monoclinic Cu2(HF)2(HF2)F2 [C2/c] | r2SCAN | shortest H–F bond length: 1.05 Å | shortest Cu–F bond length: 1.99 Å